## Mg4Zn3O7 (I4/mmm)
r2SCAN, without spin-orbit coupling, over all directions results
electron effective mass: 0.30 electron masses

## diamond-cubic Ge (Fd-3m)
r2SCAN+rVV10 results
bulk modulus: 74 GPa
measured: bulk modulus 77 GPa (298 K)

## Li2Cr2O7 (P-3)
r2SCAN+rVV10 results
magnetic moment: 0.00 μB per atom

## Li4WO5 (P-1)
r2SCAN meta-GGA results
bulk modulus: 94 GPa

## chalcopyrite ZnSiP2 (100) surface
r2SCAN+rVV10 results
surface energy: 1.28 J/m²

## Li2HgCl4 (100) surface (Fd-3m)
band alignment in G0W0 (on r2SCAN's bands) results
remark: about 0.5 eV more on a face of like energy
ionisation energy by G0W0: 9.27 eV
electron affinity by G0W0 at the most stable face: 4.24 eV

## Sr3SbBr3 (I4132)
r2SCAN meta-GGA results
volume: 38.6 Å³ per atom

## half-Heusler ScAuSn (F-43m)
HSE06 hybrid DFT results
calculated band gap: 0.31 eV

## Hf2TaW3 (R-3m), (21-31) surface
r2SCAN meta-GGA results
work function: 3.68 eV

## MgRh3Ge2 (001) surface (Pnma)
RPBE results
adsorption energy of H by RPBE: -0.26 eV
adsorption energy of OH by RPBE: -0.23 eV
adsorption energy of H less that of OH by RPBE: -0.04 eV

## RuRh2Si4 (I4122)
r2SCAN meta-GGA results
volume: 14.5 Å³ per atom

## FeB-type TiSi (Pnma), elements: metals
r2SCAN meta-GGA results
energy of the cheapest swap of two unlike atoms: 4.79 eV

## GeAs2O7 (P21/c)
HSE06 hybrid DFT results
calculated band gap: 4.58 eV

## Ni3CuH (Pm-3m)
r2SCAN meta-GGA results
formation energy: 0.04 eV per atom

## NiPd3GeSb3 (Pm)
r2SCAN meta-GGA results
density: 8.97 g/cm³
energy above competing phases: 64 meV/atom
cohesive energy: 3.89 eV/atom
states at Fermi level: 0.37 per eV per atom

## La2WO6 (P212121)
r2SCAN meta-GGA results
density: 6.92 g/cm³
energy above competing phases: -41 meV/atom
cohesive energy: 6.93 eV/atom

## TlTiTe2 (P-3m1)
r2SCAN meta-GGA results
density: 7.16 g/cm³
energy above competing phases: 12 meV/atom
cohesive energy: 3.49 eV/atom
states at Fermi level: 0.25 per eV per atom

## CsBaBi2Nb3O12 (R32), temperature: 1200, phases: crystal
r2SCAN meta-GGA results
volume of the crystal at 1200 K, by ab initio dynamics: 19.12 Å³ per atom

## Rb2Mo3O10 (Pnma)
a learned potential, on slabs that it relaxed and DFT didn't results
mean surface energy of the equilibrium shape, from slabs that a learned potential relaxed and DFT didn't: 0.32 J/m²
share of the equilibrium shape on its main form of face, from slabs that a learned potential relaxed and DFT didn't: 59 %
flatness of the equilibrium shape, from slabs that a learned potential relaxed and DFT didn't: 1.26
elongation of the equilibrium shape, from slabs that a learned potential relaxed and DFT didn't: 1.7
sphericity of the equilibrium shape, from slabs that a learned potential relaxed and DFT didn't: 0.86

## Zr19VSb12N3Te (P312)
r2SCAN meta-GGA results
calculated band gap: 0.00 eV

## Pd2AlBi (001) surface (P4/nmm)
r2SCAN meta-GGA results
surface energy: 0.32 J/m²

## Zr2NbSi2 (P4/mbm)
r2SCAN meta-GGA results
density: 6.20 g/cm³
energy above competing phases: -12 meV/atom
cohesive energy: 6.34 eV/atom
states at Fermi level: 0.36 per eV per atom

## ZrSi2O6 (C2/c), N_{O} center
the study of a defect (r2SCAN, along one configuration coordinate) results
defect's Huang-Rhys factor: 17.1
room-temperature width of the acceptor's emission band: 0.75 eV

## Ti5Sn2B8 (P-3m1)
r2SCAN+rVV10 results
density: 5.70 g/cm³
energy above competing phases: 57 meV/atom
cohesive energy: 6.37 eV/atom
states at Fermi level: 0.20 per eV per atom

## Zr2WRe3 (20-25) surface (R-3)
r2SCAN meta-GGA results
surface energy: 3.11 J/m²

## BaPd4Al2Si2 (001) surface (P4/mmm)
r2SCAN meta-GGA results
work function: 1.73 eV

## K2C2O4·H2O (C2/c)
HSE06 hybrid DFT results
calculated least direct gap: 5.34 eV

## Hf3NiPt2 (C2/c)
r2SCAN meta-GGA results
formation energy: -0.97 eV per atom

## ZnBeGeSiN4 (Pc)
HSE06 hybrid DFT results
formation energy: -0.76 eV per atom

## TiB2O5 (111) surface (Pbcn)
r2SCAN meta-GGA results
ionization energy: 8.02 eV

## SrBiGe(OH)Se3 (C2/m)
r2SCAN+rVV10 results
exfoliation energy: 22.7 meV/Å²

## HfIr5Ga2 (P4/mmm)
r2SCAN meta-GGA results
density: 18.21 g/cm³
energy above competing phases: -3 meV/atom
cohesive energy: 6.61 eV/atom
states at Fermi level: 0.29 per eV per atom